DFT results

TaPtSe2Te2 (No. 10) by LDA (VWN) -> calculated band gap 0.00 eV